Simulation summary

* Hg2Sn3S8 in C2/m: HSE06+D3 energy of formation -0.4 eV/atom
* monoclinic Ti6ON5 in C2/m: r²SCAN energy of formation -2.1 eV/atom
* Ruddlesden-Popper SrLa2Al2O7 in I4/mmm: r²SCAN energy of formation -3.5 eV/atom
* tetragonal Ni2PdSe2 in I4/mmm: r²SCAN energy of formation -0.3 eV/atom